[HSE06 hybrid DFT] SiO2/Si(001) interface, O atom (bonded to 1 Si at 1.62 Å and 1 Sb at 1.98 Å with an angle of 135°; bonded to the added Sb; 1.7 Å into the amorphous SiO2 from the interface) at a Si dangling bond (backed by three O) with Sb in place of the Si (charge 0; 3.0 Å into the amorphous SiO2 from the interface) in a stack (remark: one small model of the interface): intrinsic-atomic-orbital (IAO) charge of O (ground state) = -0.93 e
[HSE06 hybrid DFT] all-amorphous Al2O3-on-InGaZn4O7 stack, O atom (bonded to 1 H at 0.96 Å, 1 Zn at 2.00 Å and 1 In at 2.29 Å; bonded to the added H; 6.0 Å into the amorphous InGaZn4O7 from the interface) at Sn on Zn's site with added H (charge +3; 6.2 Å into the amorphous InGaZn4O7 from the interface) in a stack (remark: one small model of the interface; includes a wider rearrangement of the stack): intrinsic-atomic-orbital (IAO) charge of O (ground state) = -0.94 e